Calculated properties

## aqueous [Pb(H2PO4)(H2O)4]⁺, roughly square pyramidal, singlet, ligand bound by 1 phosphoryl O, protonated at phosphoryl O ×2; ligand, in any protonation state: phosphate
B3LYP-D4/C-PCM with 12 explicit outer waters results
dav(Pb–O_phosphoryl): 2.323 Å
mean lead–oxygen distance for inner-sphere water ligands: 2.662 Å
number of solute–H···OH₂ hydrogen bonds to the outer waters: 7
hydrogen-bond number NHB (donor: outer waters, acceptor: solute): 7